DFT results

## tungsten titanium oxide (WTiO₄) (space group #31)
PET-MAD-S 1.6 (machine-learned potential) results
volume: 10.8 Å³/atom

## ordered ZnS₀.₅Te₀.₅ (space group #186)
r2SCAN meta-GGA results
remark: without LO-TO splitting
highest zone-center phonon: 329 cm-1

## rock-salt GaN (space group #225)
DFT (PBEsol) results
computed band gap: 0.52 eV
lab value: GaN (phase not stated): band gap = 3.4 eV (direct, approximate)

## yttrium silver telluride (YAgTe₂) (space group #113)
WC results
computed smallest direct gap: 0.840 eV

## Be₂Zn₃Se₂Te₃ (space group #160)
DFT (PBE) results
lowest optical phonon at the zone centre (negative if imaginary): 34.35 cm⁻¹

## B2 MgSc (space group Pm-3m), -2% uniaxial strain along [110]
r2SCAN meta-GGA results
lowest optical phonon at the zone centre (negative if imaginary): 265.7 cm⁻¹

## ordered CdS₀.₆Se₀.₂Te₀.₂ (space group #44)
vdW-DF results
volume: 29.7 Å³/atom

## gold indium selenide (AuInSe₂) (space group #140)
PET-OMAD-S (machine-learned potential) results
lowest optical phonon at the zone centre (negative if imaginary): -94.80 cm⁻¹

## AlCu (space group Pmmn), +1.2% biaxial strain in the (010) plane
DFT (PBE) results
lowest optical phonon at the zone centre (negative if imaginary): 118.6 cm⁻¹

## Gd-Co compound GdCo₅ (space group #191)
SCAN results
magnetic moment: 2.48 μB/atom
lab value: saturation moment per atom = 0.217 μB (CaCu5 type, 1.4 K)

## NaSr₂LaTi₄O₁₂ (space group #111), +1.6% (001) biaxial strain
revPBE+U results
energy relative to the unstrained cell: 5.303 meV/atom
mean in-plane stress, positive in tension: 4.224 GPa

## MgCu2-type SrAl₂
PW91 results
remark: doubtful: it includes the strain energy of another functional's geometry
formation energy: -0.29 eV/atom

## HgZn₂SeTe₂ (space group #156)
DFT (PBEsol) results
formation energy: -0.35 eV/atom

## rock-salt AgCl
r2SCAN meta-GGA results
computed band gap: 1.43 eV
lab value: band gap = 3.2 eV (rock-salt, 300 K, indirect)

## Sb2STe2 (space group R3m)
PBEsol+D3(BJ) results
remark: doubtful: the gap is so narrow that the bands may be inverted
electron effective mass: 0.14 m_e

## Ba-Zn compound BaZn₂ (space group #74), -3% (001) biaxial strain
DFT (PBE) results
lattice constant a: 4.421 Å
lattice constant b: 7.534 Å
lattice constant c: 10.16 Å
density: 5.263 g/cm³
mean distance to the nearest neighbour: 2.872 Å
shortest distance from Ba to its first shell of neighbours: 3.552 Å